Computed values

## RhCu3 (space group No. 65), under biaxial strain of -1.5% in the (001) plane
DFT-PBEsol results
electronic density of states near the Fermi level (within about 0.2 eV): 0.700 states/eV per atom
Fermi velocity averaged over the Fermi surface: 3.969 10⁵ m/s
elastic strain energy: 4.929 meV/atom
half-trace of the in-plane stress tensor (compression negative): -4.034 GPa

## In5GaAsBi5 (space group No. 25)
PET-OMat-S (machine-learned potential) results
remark: doubtful: it includes the strain energy of another functional's geometry
enthalpy of formation: 0.06 eV/atom

## PbSn3O4, freestanding sheet
DFT-PBE results
theoretical minimum vertical band gap: 2.782 eV

## zirconium germanate (space group No. 115)
GW (G₀W₀@LDA) results
theoretical minimum vertical band gap: 2.264 eV